First-principles data

1. ordered In0.8Ga0.2N (space group I-4, #82): r2SCAN meta-GGA shear modulus (Hill average) 63.73 GPa, Young's modulus (Hill average) 167.4 GPa, elastic constant C11 217.8 GPa, elastic constant C12 104.2 GPa, elastic constant C13 126.4 GPa
2. Mo3RuIrPt (space group Amm2, #38), at 16 GPa: r2SCAN meta-GGA density of states within about 0.4 eV of the Fermi level 0.713 states/eV per atom
3. BaP2O4H4 (space group Ccce), -0.5% uniaxial strain along [001]: r²SCAN+D3(BJ) longest distance from P to its first shell of neighbours 1.512 Å
4. CmPt2 (space group Fd-3m, #227), at 6 GPa: r2SCAN meta-GGA net moment 2.3 μB per atom
5. Fe2Cr3O12 (space group P21/c, #14): DFT (PBEsol) (remark: not the ground state; without LO-TO splitting) top optical phonon 993 cm⁻¹
6. ordered In0.75Ga0.25As0.5Sb0.5 (space group Pmm2, #25): DFT (PBEsol) volume 30 Å³ per atom
7. Ba2IrPtIn4 (space group Amm2, #38): DFT (PBEsol) energy of formation -0.5 eV per atom
8. Zn4AlGaO7 (space group P63/mmc, #194): SevenNet-0 (machine-learned potential) energy of formation -1.8 eV per atom
9. BeZn3Te4 (space group I-42m): PET-OMAD-S+D3(BJ) (machine-learned potential) shear modulus (Hill average) 27.99 GPa, Young's modulus (Hill average) 72.09 GPa, elastic constant C11 81.11 GPa, elastic constant C12 44.59 GPa, elastic constant C13 44.67 GPa, elastic constant C33 79.48 GPa
10. IrSnS4 (space group P2/m): DFT-LDA density of states within about 0.2 eV of the Fermi level 0.472 states/eV per atom
11. FePd3Ni4 (space group I4/mmm, #139): DFT (PBEsol) density of states within about 0.2 eV of the Fermi level 0.979 states/eV per atom, spin polarisation near the Fermi level -61.27 %, shear modulus (Hill average) 91.67 GPa, Young's modulus (Hill average) 240.4 GPa, elastic constant C11 295.5 GPa, elastic constant C12 169.2 GPa
12. ordered SrPb2O2Br0.5Cl1.5 (space group P1, #1), (001)-plane biaxial strain: -3%: GW (G₀W₀@r²SCAN) calculated smallest direct gap 3.345 eV
13. TiZnAu (space group I4mm, #107): DFT (PBEsol) density 10.97 g/cm³, mean distance to the nearest neighbour 2.718 Å, lattice constant a 2.979 Å, lattice constant c 10.58 Å, mean distance from the Zn site to its 10 nearest neighbours 2.774 Å
14. CsTlTaCl6 (space group P3m1, #156), (0001)-plane biaxial strain: +3%, cell clamped out of plane: DFT (PBEsol) calculated band gap 0.0 eV
15. bismuth iridate (Bi2Ir2O7) (space group Fd-3m, #227), (111)-plane biaxial strain: +0.75%: PET-OMAD-S (machine-learned potential) energy relative to the unstrained cell 1.429 meV/atom, mean in-plane stress, positive in tension 2.444 GPa
16. ZnTe (space group P63/mmc), at 4 GPa: AM05 reflectance at 589 nm 33.92 %, refractive index at 589 nm 3.730, extinction coefficient at 589 nm 0.452, refractive index at 193 nm 1.430, extinction coefficient at 193 nm 2.062 [observed: ZnTe (F-43m) at ambient pressure: refractive index 2.98 (at 632 nm)]